DFT results

When an O atom (bonded to 3 In; to 2 In and 1 Ga without the defect; 2.54 Å from the defect) at interstitial H (charge -1; as a hydroxyl; nearest metals Zn at 2.6 Å, Zn at 2.7 Å, Zn at 2.8 Å, In at 2.9 Å and In at 3.3 Å) in amorphous phase of InGaZnO4 (270 K/ps quench) is calculated with HSE06 on r²SCAN geometries (remark: such values missed their lab check; a learned potential made the glass; metals trap two of the electrons, and in HSE06 such forms are almost never as stable as charge +1; includes a lasting rearrangement of the glass), the ¹⁷O C_Q is 5.41 MHz.

We ran r²SCAN with semicore states on an O atom (bonded to 1 Ga and 3 Zn at 1.83 to 2.04 Å) in amorphous phase of In-Ga-Zn-O with 1:3:6 cation stoichiometry (quenched sample no. 3, free of defects) (remark: such values missed their lab check; a learned potential made the glass) and found that its ¹⁷O C_Q is 2.71 MHz.

When an O atom (of a hydroxyl; neighbours Zn at 2.01 Å (which has 4 O), In at 2.29 Å (6 O), In at 2.40 Å (5 O); H at 0.993 Å; 0.99 Å from the defect) at interstitial H (charge +1; as a hydroxyl; nearest metals Zn at 2.3 Å, Zn at 2.3 Å, In at 2.6 Å, Ga at 2.8 Å and In at 3.0 Å) in amorphous In-Ga-Zn oxide (In:Ga:Zn = 2:1:1) is calculated with HSE06 on r²SCAN geometries (remark: such values missed their lab check; a learned potential made the glass), the ¹⁷O C_Q is -4.34 MHz and the asymmetry parameter of the nuclear quadrupole interaction is 0.39.

We ran HSE06 on r²SCAN geometries on an O atom (bonded to 2 In and 2 Ga at 1.87 to 2.48 Å) in amorphous phase of In-Ga-Zn-O with 1:2:1 cation stoichiometry (quenched sample no. 4, free of defects) (remark: such values missed their lab check; a learned potential made the glass) and found that its ¹⁷O C_Q is 3.09 MHz.

When an O atom (bonded to 2 In and 2 Zn; 3.66 Å from the defect) at an O vacancy (charge +2; the missing O was bonded to 1 In, 2 Ga and 1 Zn; nearest metals Zn at 2.0 Å, In at 2.1 Å, Ga at 2.2 Å, Ga at 2.3 Å and In at 3.7 Å) in amorphous In-Ga-Zn oxide (In:Ga:Zn = 3:1:2) is calculated with LAK on r²SCAN geometries (remark: such values missed their lab check; a learned potential made the glass; includes a lasting rearrangement of the glass; the sign means little, as η is near 1), the ¹⁷O C_Q is -2.17 MHz.

When an O atom (bonded to 3 Ga at 1.90 to 1.97 Å) in amorphous In-Ga mixed oxide with a molar In-to-Ga ratio of 1:5 (quenched sample no. 1, free of defects) is calculated with LAK on r²SCAN geometries (remark: such values missed their lab check; a learned potential made the glass), the ¹⁷O C_Q is 5.73 MHz.

We ran HSE06 on r²SCAN geometries on an O atom (bonded to 2 In and 1 Ga; 3.18 Å from the defect) at an O vacancy (charge +2; the missing O was bonded to 2 In, 1 Ga and 1 Zn; nearest metals Zn at 1.9 Å, In at 2.3 Å, In at 2.5 Å, Ga at 2.5 Å and Ga at 3.6 Å) in amorphous phase of In-Ga-Zn-O with 10:1:1 cation stoichiometry (remark: such values missed their lab check; a learned potential made the glass) and found that its ¹⁷O C_Q is 5.59 MHz.

We ran HSE06 on r²SCAN geometries on an O atom (bonded to 1 In and 2 Ga; 1.64 Å from the defect) at interstitial H (charge -1; as a hydroxyl; nearest metals Ga at 2.5 Å, In at 2.5 Å, Ga at 2.6 Å, Ga at 3.0 Å and Ga at 3.0 Å) in amorphous In-Ga-Zn oxide (In:Ga:Zn = 2:3:1) (remark: such values missed their lab check; a learned potential made the glass; it may ionize in a larger cell; metals trap two of the electrons, and in HSE06 such forms are almost never as stable as charge +1) and found that its ¹⁷O C_Q is 3.87 MHz.

We ran r2SCAN on an O atom (bonded to 2 Ga and 1 Zn; 2.70 Å from the defect) at interstitial H (charge -1; as a hydroxyl; nearest metals Zn at 2.4 Å, Ga at 2.5 Å, In at 2.5 Å, In at 3.0 Å and Ga at 3.2 Å) in amorphous In-Ga-Zn oxide (In:Ga:Zn = 2:2:1) (remark: such values missed their lab check; a learned potential made the glass; it may ionize in a larger cell; metals trap two of the electrons, and in HSE06 such forms are almost never as stable as charge +1) and found that its ¹⁷O C_Q is 4.88 MHz and its asymmetry parameter of the nuclear quadrupole interaction is 0.16.

When an O atom (bonded to 2 Ga and 1 Zn; 3.15 Å from the defect) at an O vacancy holding one H (charge +1; as H on metal; the missing O was bonded to 2 Ga and 2 Zn; nearest metals Ga at 1.8 Å, Zn at 2.0 Å, Ga at 2.5 Å, Zn at 2.7 Å and Zn at 2.9 Å) in amorphous Ga-Zn oxide (Ga:Zn = 1:1) is calculated with LAK on r²SCAN geometries (remark: such values missed their lab check; a learned potential made the glass), the ¹⁷O C_Q is 5.02 MHz.

We ran HSE06 on r²SCAN geometries on an O atom (bonded to 2 In and 1 Ga; 3.22 Å from the defect) at an O vacancy holding two H (charge +2; as one H on metal and a hydroxyl; the missing O was bonded to 2 In, 1 Ga and 1 Zn; nearest metals Zn at 1.9 Å, In at 2.2 Å, Ga at 2.4 Å, In at 2.6 Å and Zn at 3.2 Å) in amorphous phase of In-Ga-Zn-O with 2:1:2 cation stoichiometry (remark: such values missed their lab check; a learned potential made the glass) and found that its ¹⁷O C_Q is 5.50 MHz.

We ran r²SCAN with semicore states on an O atom (bonded to 3 In at 2.12 to 2.18 Å) in amorphous In-Ga-Zn oxide (In:Ga:Zn = 5:1:3) (defect-free, quenched sample 1) (remark: such values missed their lab check; a learned potential made the glass) and found that its ¹⁷O C_Q is 4.25 MHz.

When an O atom (bonded to 1 In and 3 Ga; 2.81 Å from the defect) at interstitial H (charge -1; as H on metal; nearest metals Ga at 1.5 Å, Ga at 2.2 Å, Ga at 2.8 Å, Ga at 3.1 Å and Ga at 3.7 Å) in amorphous In-Ga mixed oxide with a molar In-to-Ga ratio of 1:2 is calculated with HSE06 on r²SCAN geometries (remark: such values missed their lab check; a learned potential made the glass; usually not the lowest form at this charge; includes a lasting rearrangement of the glass), the ¹⁷O C_Q is -1.81 MHz.

We ran HSE06 on r²SCAN geometries on an O atom (bonded to 4 In; 3.58 Å from the defect) at interstitial H (charge +1; as a hydroxyl; nearest metals In at 2.4 Å, Ga at 2.6 Å, In at 2.7 Å, In at 2.9 Å and Ga at 3.2 Å) in amorphous In-Ga mixed oxide with a molar In-to-Ga ratio of 3:1 (remark: such values missed their lab check; a learned potential made the glass) and found that its ¹⁷O C_Q is 4.29 MHz.

We ran HSE06 on r²SCAN geometries on an O atom (bonded to 4 In; 2.73 Å from the defect) at interstitial H (charge +1; as a hydroxyl; nearest metals In at 2.5 Å, In at 2.5 Å, In at 2.7 Å, In at 2.8 Å and In at 2.9 Å) in non-crystalline In2O3 (remark: such values missed their lab check; a learned potential made the glass) and found that its ¹⁷O C_Q is -3.07 MHz.

We ran HSE06 on r²SCAN geometries on an O atom (bonded to 1 In and 2 Ga at 1.86 to 2.13 Å) in amorphous In-Ga mixed oxide with a molar In-to-Ga ratio of 1:1 (quenched sample no. 1, free of defects) (remark: such values missed their lab check; a learned potential made the glass) and found that its ¹⁷O C_Q is 4.98 MHz.